Computed values

NiAuSn3(100) (No. 14), 13.1 Å slab
functional: HISS
remark: doubtful
DOS near EF (about ±0.2 eV): 0.333 states/eV per atom